Computed values

Crystal	Space group	Method	Result
BaTeS3	Pnma	diffusion Monte Carlo on cohesion (with LDA's fixed nodes)	diffusion Monte Carlo cohesive energy 3.66 eV per atom
CeAl$_2$Si$_2$	P$\bar{3}$m1	r2SCAN	ΔH$_f$ -0.42 eV per atom